| crystal | space group | method | result |
|---|---|---|---|
| Cs₃AuI₂ | P4/mmm | r²SCAN+rVV10 | total magnetic moment per atom 0.00 μB per atom |
| TaMo₅HTe₆I₂ | P3₁ | r2SCAN meta-GGA | K_0 37 GPa |
| Sc₃Ni₇B₂ | P6₃/mmc | GGA-PBEsol | total magnetic moment per atom 0.00 μB per atom |
| CsNaMoO₄ | F4̄3m | DD-r²SCANH with spin-orbit coupling | DD-r2SCANH minimum direct gap minus fundamental gap 0.00 eV |